PBEsol gives Rb2ZnAsH (P21/m, No. 11) an elastic-constant Debye temperature TD of 184.3 K.
r2SCAN predicts that Sr4ZnCdGe4O2S12 (P-4) has an elastic-constant Debye temperature TD of 285.6 K and a highest zone-center phonon frequency of the computed cell of 688.8 cm⁻¹.
PBEsol gives the Hf-Ti-Mo-Ni compound HfTiMoNi (P4mm, No. 99) an elastic-constant Debye temperature TD of 313.6 K.
HSE06 predicts that the Pt-Al-In-Ga compound PtAl2In2Ga (P-4m2, No. 115) has an elastic-constant Debye temperature TD of 243.6 K.
PET-OMat-S (machine-learned potential) predicts that the Co-Pt-Rh compound Co2PtRh12 (I4/m, No. 87) has an elastic-constant Debye temperature TD of 444.1 K.
PET-OMat-S (machine-learned potential) predicts that Ba6Ni2S3O5 (C2, No. 5) has an elastic-constant Debye temperature TD of 223.3 K.
PET-MAD-S 1.6 (machine-learned potential) gives Zn2InAsN4 (Pmn21, No. 31) an elastic-constant Debye temperature TD of 502.9 K.
EAM (force field) predicts that the Ti-Ag-Au compound Ti4Ag7Au (I4mm, No. 107) has an elastic-constant Debye temperature TD of 237.7 K.
MACE-MPA-0 (machine-learned potential) gives Al2GeO5 (Pnnm) an elastic-constant Debye temperature TD of 661.7 K.
PBEsol gives the strontium silver oxide SrAgO2 (C2/m, No. 12) an elastic-constant Debye temperature TD of 316.6 K.
PBEsol predicts that the cesium magnesium tin telluride Cs2MgSnTe4 (I-42m, No. 121) has an elastic-constant Debye temperature TD of 131.3 K.
PET-OMat-S (machine-learned potential) predicts that ZrMn6AlIn4Sn (P-6m2) has an elastic-constant Debye temperature TD of 321.1 K.
r2SCAN gives Ga2SeSTe (Cc, No. 9) an elastic-constant Debye temperature TD of 233.9 K.
r2SCAN gives the Pd-Pt-Zn-Cd compound Pd6Pt2Zn3Cd (I4mm, No. 107) an elastic-constant Debye temperature TD of 296.7 K.
PBEsol gives NbW2Ta (Immm) an elastic-constant Debye temperature TD of 295.0 K.
PBEsol predicts that the lead cadmium sulfide Pb5CdS6 (C2/m, No. 12) has an elastic-constant Debye temperature TD of 221.3 K.
PBEsol predicts that the molybdenum ruthenium silicide MoRu2Si (P4/mmm, No. 123) has an elastic-constant Debye temperature TD of 533.4 K.
r2SCAN gives Al5AsSe4 (Immm, No. 71) an elastic-constant Debye temperature TD of 355.8 K.
PBEsol gives the Zr-Ru-Pd compound Zr2RuPd (P4/mmm, No. 123) an elastic-constant Debye temperature TD of 286.9 K.
SOGGA11 predicts that the rubidium sodium gold antimonide RbNa2Au3Sb2 (R-3m, No. 166) has an elastic-constant Debye temperature TD of 156.1 K.
PBEsol+D3(BJ) gives LiCd2GaTe4 (I-42m) an elastic-constant Debye temperature TD of 164.5 K.
PBEsol gives PdAu4In (C2/m) an elastic-constant Debye temperature TD of 180.9 K.
optB88-vdW gives the barium lead chloride BaPbCl4 (P4/mmm, No. 123) an elastic-constant Debye temperature TD of 168.6 K.
PBEsol gives LiAgSb2O4 (Pm, No. 6) an elastic-constant Debye temperature TD of 218.9 K.